Calculated properties

[transition-state theory on optB88-vdW//r²SCAN+rVV10] clean W(110) surface, reaction Hf(OtBu)4 → C16H35HfO4* + H* (by C-H scission; Hf(OtBu)4 = tetrakis(tert-butoxo)hafnium) at a full inhibitor layer of pyridine (bound by pyridine → C5H4N* + ½ H2; 4.7 per nm²), 10 Pa gas pressure, 1.48 nm² cell (remark: not checked against measurements; the inhibitors move aside, over an unknown barrier; with estimated vibrations): k_B T² d ln k/dT for the reaction from the adsorbed state at 250 °C = 2.95 eV, log10 k_fwd (k_fwd in s⁻¹, adsorbed reactant) at 250 °C = -18.7, log10 of the backward rate constant (s⁻¹) at 250 °C = 9.7, log10 of the reactive sticking probability at 250 °C = -28.7
[transition-state theory on HSE06-D3(BJ)//r²SCAN+rVV10] amorphous WO3 with an OH density of 4.1 nm⁻², as a model of native W oxide, reaction O-H* + MoO2Cl2 → O-MoO2Cl* + HCl at a full inhibitor layer of (dimethylamino)trimethylsilane (bound by SiMe3(NMe2) + H* → SiC3H9* + C2H7N; 2.7 per nm²), less one molecule per cell,, 10 Pa gas pressure, 1.46 nm² cell (remark: not checked against measurements; one patch of a glass that a learned potential made; with estimated vibrations): k_B T² d ln k/dT for the reaction from the adsorbed state at 400 °C = 1.61 eV, log10 k_fwd (k_fwd in s⁻¹, adsorbed reactant) at 400 °C = 1.2, log10 of the backward rate constant (s⁻¹) at 400 °C = 9.1, log10 of the reactive sticking probability at 400 °C = -10.3
[transition-state theory on r²SCAN+rVV10] a-SiO2 (4.1 OH/nm²), reaction OH* + CF3COOH → O2CCF3* + H2O, 10 Pa gas pressure, 1.45 nm² cell (remark: this method missed its lab check on sticking probabilities; one patch of a glass that a learned potential made; the slab has a lower form): k_B T² d ln k/dT for the reaction from the adsorbed state at 250 °C = 1.04 eV, log10(ν / s⁻¹) of the reaction out of the adsorbed state at 250 °C = 11.6, log10 k_fwd (k_fwd in s⁻¹, adsorbed reactant) at 250 °C = 1.5, log10 of the backward rate constant (s⁻¹) at 250 °C = 5.3, log10 of the reactive sticking probability at 250 °C = -7.4
[transition-state theory on r²SCAN+rVV10] clean Cu(111) surface, reaction Hf(NO3)4 → HfN4O12* (with its ring open) at a full inhibitor layer of butanethiol (bound by BuSH → C4H9S* + ½ H2; 6.1 per nm²), less one molecule per cell,, 10 Pa gas pressure, 1.48 nm² cell (remark: not checked against measurements; from a constrained structure, not a true saddle; the adsorbed precursor is ionized, so this holds only at about one per cell; the inhibitors move aside, over an unknown barrier; the top may be a constrained point on the way into the layer; with estimated vibrations): k_B T² d ln k/dT for the reaction from the adsorbed state at 250 °C = 1.67 eV, log10(ν / s⁻¹) of the reaction out of the adsorbed state at 250 °C = 13.4, log10 k_fwd (k_fwd in s⁻¹, adsorbed reactant) at 250 °C = -2.7
[transition-state theory on rev-vdW-DF2//r²SCAN+rVV10] amorphous Al2O3 with 7.2 OH per nm², reaction O-H* + MoOCl4 → O-MoOCl3* + HCl at a full inhibitor layer of aniline (bound by aniline + OH* → C6H6N* + H2O; 4.5 per nm²), 1.11 nm² cell, gas at 10 Pa (remark: not checked against measurements; from a constrained structure, not a true saddle; one patch of a glass that a learned potential made; the adsorbed precursor is ionized, so this holds only at about one per cell; the slab has a lower form; with estimated vibrations): k_B T² d ln k/dT for the reaction from the adsorbed state at 400 °C = 3.34 eV, log10 k_fwd (k_fwd in s⁻¹, adsorbed reactant) at 400 °C = -13.0
[transition-state theory on optB88-vdW//r²SCAN+rVV10] clean Ru(0001) surface, reaction C5H14NSi* + NH3 → SiMe3(NMe2) + NH2* at a full inhibitor layer of (dimethylamino)trimethylsilane (bound by SiMe3(NMe2) → SiC5H14N* + ½ H2; 1.9 per nm²), 10 Pa gas pressure, 1.57 nm² cell (remark: r2SCAN+rVV10 missed its lab check on layers' densities and losses): k_B T² d ln k/dT for the reaction from the adsorbed state at 250 °C = 1.31 eV, log10 k_fwd (k_fwd in s⁻¹, adsorbed reactant) at 250 °C = 0.8, log10 of the backward rate constant (s⁻¹) at 250 °C = 1.3, Arrhenius-form activation energy for release of the gaseous product from the surface at 250 °C = 0.90 eV, base-10 logarithm of the product desorption rate constant in s⁻¹ at 250 °C = 10.4, log10 of the reactive sticking probability at 250 °C = -9.9
[transition-state theory on HSE06-D3(BJ)//r²SCAN+rVV10] non-crystalline Si3N4 with 4.3 surface NH2 and 4.3 surface NH per square nanometer, reaction N-H* + Ru(C6H6)(chd) → N-Ru(C6H6)(chd·H)* (Ru(C6H6)(chd) = (benzene)(1,3-cyclohexadiene)ruthenium), 10 Pa gas pressure, 1.16 nm² cell (remark: r2SCAN+rVV10 missed its lab check on sticking probabilities; a lower path may exist; its edge-sharing tetrahedra may be unusually reactive; one patch of a glass that a learned potential made; other bonds change too; the slab has a lower form): k_B T² d ln k/dT for the reaction from the adsorbed state at 250 °C = 1.88 eV, log10 k_fwd (k_fwd in s⁻¹, adsorbed reactant) at 250 °C = -4.8, log10 of the backward rate constant (s⁻¹) at 250 °C = 5.4, log10 of the site-normalized forward reaction rate in s⁻¹ at 250 °C, treating the reaction as irreversible = -9.8
[transition-state theory on rev-vdW-DF2//r²SCAN+rVV10] amorphous HfO2 with 6.7 OH per nm², reaction PH3 → PH2* + H* (with the H going to the surface's O), 1.19 nm² cell, gas at 10 Pa (remark: this method missed its lab check on sticking probabilities; one patch of a glass that a learned potential made; other bonds change too): k_B T² d ln k/dT for the reaction from the adsorbed state at 250 °C = 0.78 eV, log10 k_fwd (k_fwd in s⁻¹, adsorbed reactant) at 250 °C = 4.0, log10 of the backward rate constant (s⁻¹) at 250 °C = 11.7, log10 of the site-normalized forward reaction rate in s⁻¹ at 250 °C, treating the reaction as irreversible = -2.6
[transition-state theory on optB88-vdW//r²SCAN+rVV10] clean (100) surface of TiN, reaction [CH3O]* + Ru(tmm)(CO)3 → [CH3O]Ru(tmm)(CO)2* + CO (Ru(tmm)(CO)3 = tricarbonyl(trimethylenemethane)ruthenium) at a full inhibitor layer of trimethoxy(propyl)silane (bound by Si(nPr)(OMe)3 → SiC5H13O2* + CH3O*; 1.7 per nm²), less one molecule per cell,, 10 Pa gas pressure, 1.78 nm² cell (remark: not checked against measurements; a spectator ligand has slipped on or left its metal; from a constrained structure, not a true saddle; with estimated vibrations): k_B T² d ln k/dT for the reaction from the adsorbed state at 250 °C = 1.85 eV, log10 k_fwd (k_fwd in s⁻¹, adsorbed reactant) at 250 °C = -4.8, log10 of the backward rate constant (s⁻¹) at 250 °C = 10.0, log10 of the reactive sticking probability at 250 °C = -9.3
[transition-state theory on ωB97M-V//r²SCAN+rVV10] hydroxylated m-ZrO2(-111) surface (4.5 bridging OH/nm²), reaction Ru(tmm)(CO)3 → Ru(tmm)(CO)2* + CO (Ru(tmm)(CO)3 = tricarbonyl(trimethylenemethane)ruthenium) at a full inhibitor layer of acetylacetone (enol) (bound by Hacac + OH* → C5H7O2* + H2O; 3.0 per nm²), less one molecule per cell,, 10 Pa gas pressure, 1.33 nm² cell (remark: not checked against measurements; a spectator ligand has slipped on or left its metal; the reference layer relaxed to a lower form; with estimated vibrations): k_B T² d ln k/dT for the reaction from the adsorbed state at 250 °C = 1.94 eV, log10 k_fwd (k_fwd in s⁻¹, adsorbed reactant) at 250 °C = -5.8, log10 of the backward rate constant (s⁻¹) at 250 °C = 8.6, log10 of the reactive sticking probability at 250 °C = -17.9
[transition-state theory on optB88-vdW//r²SCAN+rVV10] a-TiO2 (4.1 OH/nm²), reaction O-H* + Ru(EtCp)(NC4H4) → O-Ru(EtCp)* + pyrrole (Ru(EtCp)(NC4H4) = (ethylcyclopentadienyl)(pyrrolyl)ruthenium), 10 Pa gas pressure, 1.46 nm² cell (remark: r2SCAN+rVV10 missed its lab check on sticking probabilities; one patch of a glass that a learned potential made; with estimated vibrations): k_B T² d ln k/dT for the reaction from the adsorbed state at 250 °C = 0.87 eV, log10 k_fwd (k_fwd in s⁻¹, adsorbed reactant) at 250 °C = 4.8, log10 of the backward rate constant (s⁻¹) at 250 °C = 7.1, log10 of the reactive sticking probability at 250 °C = 0.0
[transition-state theory on rev-vdW-DF2//r²SCAN+rVV10] clean Mo(110) surface, reaction MoCl5 → MoCl4* + Cl* at a full inhibitor layer of 3-hexyne (bound by hexyne → C6H9* + ½ H2; 3.3 per nm²), 10 Pa gas pressure, 1.54 nm² cell (remark: not checked against measurements; each molecule is taken to wait as the bound ion; from a constrained structure, not a true saddle; the adsorbed precursor is ionized, so this holds only at about one per cell; the top may be a constrained point on the way into the layer; with estimated vibrations): k_B T² d ln k/dT for the reaction from the adsorbed state at 400 °C = 0.62 eV, log10 k_fwd (k_fwd in s⁻¹, adsorbed reactant) at 400 °C = 7.5, log10 of the site-normalized forward reaction rate in s⁻¹ at 400 °C, treating the reaction as irreversible = 3.3